formula, space group, case, functional, remark, result, lab value
CaCl2, Fm-3m, +2.25% shear strain between [110] and [001], HSE06@PBE, -, calculated lowest direct bandgap 6.414 eV, "unstrained CaCl2 (Pnnm): band gap = 10.5 eV (single crystal, XPS and quantum yield)"
BaPbHf2O6, No. 123, applied [110]–[001] shear of +4.5%, DFT-LDA, doubtful, mh* (harmonic average over directions) 1.481 m0, -
IrNi3Si4, No. 6, +1.5% equibiaxial strain in (010), r²SCAN, -, volume 12.7 Å³ per atom, -
Cu2CN2, No. 139, -, GGA-PBEsol, -, volume 11.9 Å³ per atom, -